formula; space group; case; functional; remark; ²⁷Al nuclear quadrupole coupling constant (NQCC) [MHz]; spin-up minus spin-down electron count in the atom's Voronoi cell [electrons]
α-Al2O3; R-3c; interstitial O, charge -1, spin 1/2, about C2 symmetry, nucleus: Al with 6 O at 1.82 to 2.02 Å, 3.95 Å from the atom with the most spin, mean of 2 alike; DD-PBE0 on HSE06 geometries; this charge is never the stable one; -8.87; 0.003
AlN; -; N self-interstitial, charge -2, spin 1/2, about Cs symmetry, nucleus: Al with 5 N at 1.90 to 1.99 Å, 1.9 Å from the atom with the most spin, mean of 2 alike; r²SCAN on HSE06 geometries; this charge is never the stable one; 6.92; -0.002